When tetragonal (P42/nmc) ZrO2:Er with Er at a cation-site fraction of 6.25% and compensating V_O at an O-site fraction of 1.56% (polar-phase (111) in-plane lattice, ε_∥ = +2%, this phase in its lowest-energy epitaxial orientation, single quasirandom Zr30Er2O63 supercell) is calculated with HSE06 on r²SCAN+rVV10 geometries (remark: not checked against measurements; the tetragonal cell is distorted, and is tetragonal only on average; 4f levels left out), the computed band-gap energy (counting any defect levels) is 5.60 eV.

We ran HSE06 on r²SCAN+rVV10 geometries on antipolar Pbca-Hf0.5Zr0.5O2 with 12.5% of the host cations replaced by boron and 3.12% of the oxygen sites left vacant to compensate (0 GPa, Hf14Zr14B4O62 quasirandom supercell, single configuration) (remark: not checked against measurements) and found that its computed band-gap energy (counting any defect levels) is 5.23 eV.